First-principles data

Compound & Space group & Functional & Longitudinal wave speed cL in a polycrystal [km/s] & Transverse sound velocity vt of the polycrystalline aggregate [km/s] & Elastic Debye temperature θD [K] \\
\hline
cubic Ir₇Cu & No. 225 & GFN1-xTB (tight binding) & 4.022 & 2.188 & 294.7 \\